{"formula": "CoZnSb", "sg": "F-43m", "case": "Pb substituting for Sb, 1 in 8", "xc": "WC", "average DOS within approximately ±0.4 eV of the Fermi level [states/eV per atom]": 0.753}
{"formula": "cubic Zr6BiSb", "sg": "Pm-3", "case": "bismuth-site cadmium (Cd_Bi), 1 in 4", "xc": "r2SCAN-L", "average DOS within approximately ±0.4 eV of the Fermi level [states/eV per atom]": 1.295}
{"formula": "tetragonal CrHfCN", "sg": "P4/mmm", "case": "hafnium-site titanium (Ti_Hf), 1 in 8", "xc": "PBEsol", "average DOS within approximately ±0.4 eV of the Fermi level [states/eV per atom]": 0.402, "total magnetization of the cell [μ_B]": 0.000, "maximum site-projected spin moment [μ_B]": 2.126}
{"formula": "rhombohedral Mg2PtGaO6", "sg": "R3", "xc": "r2SCAN+D3(BJ)", "average DOS within approximately ±0.4 eV of the Fermi level [states/eV per atom]": 0.436}
{"formula": "monoclinic ordered BaMg0.5Zn0.5Ge", "sg": "C2/m", "xc": "HSEsol", "average DOS within approximately ±0.4 eV of the Fermi level [states/eV per atom]": 0.161}
{"formula": "LaPo", "sg": "Fm-3m", "xc": "r2SCAN+SOC", "average DOS within approximately ±0.4 eV of the Fermi level [states/eV per atom]": 0.745}
{"formula": "L12 CrPt3", "sg": "Pm-3m", "case": "chromium-site indium (In_Cr), 1 in 8", "xc": "PBEsol", "average DOS within approximately ±0.4 eV of the Fermi level [states/eV per atom]": 1.062, "electron spin polarization in an energy window around EF [%]": 57.73, "maximum site-projected spin moment [μ_B]": 2.774}
{"formula": "Ag2CuZn3", "sg": "Cmmm", "xc": "WC", "average DOS within approximately ±0.4 eV of the Fermi level [states/eV per atom]": 0.238}
{"formula": "LaRuCoB2", "sg": "I-4m2", "case": "neutral La-on-Co antisite, 25-atom cell", "xc": "r²SCAN", "average DOS within approximately ±0.4 eV of the Fermi level [states/eV per atom]": 0.422}
{"formula": "orthorhombic ordered Hf0.25Zr0.5Ti1.25N", "sg": "Pmm2", "case": "nitrogen-site phosphorus (P_N) (next to 1 Hf and 5 Ti), 1 in 12", "xc": "HSE06", "average DOS within approximately ±0.4 eV of the Fermi level [states/eV per atom]": 0.349}
{"formula": "triclinic GaAl2N2As", "sg": "P1", "xc": "MS-PBEl", "average DOS within approximately ±0.4 eV of the Fermi level [states/eV per atom]": 0.058}
{"formula": "tetragonal YHfGe", "sg": "P4/nmm", "xc": "PBEsol", "average DOS within approximately ±0.4 eV of the Fermi level [states/eV per atom]": 0.804}
{"formula": "tetragonal MoPt12In3", "sg": "P4/mmm", "case": "neutral vacancy on the indium sublattice (V_In) (site 2 of 2), 32-atom cell", "xc": "PBEsol", "average DOS within approximately ±0.4 eV of the Fermi level [states/eV per atom]": 0.721}
{"formula": "tetragonal ZrPd9Sb2", "sg": "P4/mmm", "case": "neutral vacancy on the palladium sublattice (V_Pd) (site 4 of 4), 24-atom cell", "xc": "PBEsol", "average DOS within approximately ±0.4 eV of the Fermi level [states/eV per atom]": 0.489}
{"formula": "orthorhombic RuRh3Al4", "sg": "Pmmm", "case": "neutral vacancy on the rhodium sublattice (V_Rh) (site 2 of 2), 32-atom cell", "xc": "r2SCAN+D3(BJ)", "average DOS within approximately ±0.4 eV of the Fermi level [states/eV per atom]": 0.210}
{"formula": "orthorhombic Sc2HfS4", "sg": "Cmmm", "case": "neutral vacancy on the sulfur sublattice (V_S) (4-fold site), 28-atom cell", "xc": "PBEsol", "average DOS within approximately ±0.4 eV of the Fermi level [states/eV per atom]": 0.431}
{"formula": "tetragonal Ba2AuAg3Sn4", "sg": "P-4m2", "xc": "HSE06", "average DOS within approximately ±0.4 eV of the Fermi level [states/eV per atom]": 0.421}
{"formula": "W2TiSi2C5", "sg": "P3m1", "case": "neutral Si vacancy (site 2 of 2), 40-atom cell", "xc": "HSE06", "remark": "doubtful: the average over energy may be far from the value at the Fermi level itself, and can even change the other way", "average DOS within approximately ±0.4 eV of the Fermi level [states/eV per atom]": 0.219}
{"formula": "orthorhombic Sr2Cu3O5", "sg": "Cmmm", "case": "strontium-site lutetium (Lu_Sr), 1 in 8", "xc": "BEEF-vdW", "average DOS within approximately ±0.4 eV of the Fermi level [states/eV per atom]": 0.258}
{"formula": "MnFeNi14", "sg": "P4/mmm", "case": "neutral Ni vacancy (site 5 of 5), 32-atom cell", "xc": "PBEsol", "average DOS within approximately ±0.4 eV of the Fermi level [states/eV per atom]": 1.333, "electron spin polarization in an energy window around EF [%]": -43.86, "total magnetization of the cell [μ_B]": 28.39, "maximum site-projected spin moment [μ_B]": 3.186}
{"formula": "cubic VCr4Al", "sg": "F-43m", "case": "neutral vanadium-on-chromium antisite, 24-atom cell", "xc": "HSE12s", "average DOS within approximately ±0.4 eV of the Fermi level [states/eV per atom]": 0.408}
{"formula": "rhombohedral RuIr3S8", "sg": "R-3", "xc": "revTPSS", "average DOS within approximately ±0.4 eV of the Fermi level [states/eV per atom]": 0.609}
{"formula": "Ta2NiAl3", "sg": "R-3m", "case": "Cu substituting for Ni, 1 in 4", "xc": "TASK", "average DOS within approximately ±0.4 eV of the Fermi level [states/eV per atom]": 0.415}
{"formula": "monoclinic MgPd4Sb", "sg": "C2/m", "case": "neutral palladium-on-magnesium antisite (Pd_Mg), 36-atom cell", "xc": "r²SCAN", "average DOS within approximately ±0.4 eV of the Fermi level [states/eV per atom]": 0.396}
{"formula": "tetragonal Mn2Au3Al", "sg": "P4mm", "case": "neutral vacancy on the gold sublattice (V_Au) (next to 5 Au and 5 Mn), 24-atom cell", "xc": "HSE06", "average DOS within approximately ±0.4 eV of the Fermi level [states/eV per atom]": 0.247, "electron spin polarization in an energy window around EF [%]": 6.00, "total magnetization of the cell [μ_B]": 35.53, "maximum site-projected spin moment [μ_B]": 4.475}
{"formula": "orthorhombic PtNi5Al6", "sg": "Cmmm", "case": "neutral vacancy on the nickel sublattice (V_Ni) (site 2 of 3), 36-atom cell", "xc": "HSE06", "average DOS within approximately ±0.4 eV of the Fermi level [states/eV per atom]": 0.298}
{"formula": "CaMg14Zr", "sg": "P4/mmm", "case": "neutral Ca-on-Mg antisite (site 4 of 5), 32-atom cell", "xc": "LDA", "average DOS within approximately ±0.4 eV of the Fermi level [states/eV per atom]": 0.616}
{"formula": "tetragonal CaLa4Se5", "sg": "I4/m", "xc": "HSE06", "average DOS within approximately ±0.4 eV of the Fermi level [states/eV per atom]": 0.391}
{"formula": "orthorhombic NiZnAl4", "sg": "Fddd", "xc": "AM05", "average DOS within approximately ±0.4 eV of the Fermi level [states/eV per atom]": 0.299}
{"formula": "Sc3ZrO", "sg": "Cm", "xc": "HSE06", "average DOS within approximately ±0.4 eV of the Fermi level [states/eV per atom]": 0.770}
{"formula": "trigonal PdAl6Ge2", "sg": "P31m", "xc": "rVV10", "average DOS within approximately ±0.4 eV of the Fermi level [states/eV per atom]": 0.330}
{"formula": "tetragonal RuSn2", "sg": "I4/mcm", "case": "ruthenium-site osmium (Os_Ru), 1 in 8", "xc": "r²SCAN", "average DOS within approximately ±0.4 eV of the Fermi level [states/eV per atom]": 0.615}